DFT results

compound	symmetry	theory	remark	net spin moment [μ_B/atom]
Mn-Fe-Pd compound MnFePd2	I4/mmm	DFT (PBEsol)	not the ground state; doubtful: it relaxed to a cell whose proportions differ from the given one's by over 8%	1.9